{"compound": "BaSrCu2Si4", "space_group": "Amm2", "system": "1 + 1 superlattice", "method": "PBEsol", "DOS within ~0.4 eV of EF [states/eV per atom]": 0.389}
{"compound": "monoclinic NbMoIr₂Co₄", "space_group": "C2, #5", "system": "superlattice with 2/2 periodicity", "method": "r2SCAN", "average distance from Mo to its 12 nearest neighbors [Å]": 2.634, "average distance from Nb to its 12 nearest neighbors [Å]": 2.654}
{"compound": "rock-salt quicklime", "space_group": "Fm3̄m, #225", "method": "evGW0@PBEsol", "calculated energy band gap [eV]": 6.4, "lab value": "band gap = 6.9 eV (direct, from optical data)"}
{"compound": "monoclinic Ba₂CPNBr₂", "space_group": "Cm, #8", "method": "LDA", "V/N [Å3/atom]": 28}
{"compound": "Li2Au2SeS", "space_group": "Amm2", "system": "1 + 1 superlattice", "method": "HSE06", "E_form [eV atom⁻¹]": -0.7}
{"compound": "monoclinic Zn₂GaMg", "space_group": "C2/m, #12", "method": "PBEsol", "compression modulus [GPa]": 62}
{"compound": "tetragonal NbPd", "space_group": "P4/nmm, #129", "method": "PET-MAD-S 1.6 (machine-learned potential)", "shear modulus (VRH average) [GPa]": 32.89, "VRH Young's modulus [GPa]": 92.94, "elastic constant C11 [GPa]": 207.2, "elastic constant C12 [GPa]": 204.1, "elastic constant C13 [GPa]": 135.4, "elastic constant C33 [GPa]": 242.6}
{"compound": "tetragonal LiBSe₂", "space_group": "I4̄2d, #122", "method": "LDA", "E_form [eV atom⁻¹]": -0.6}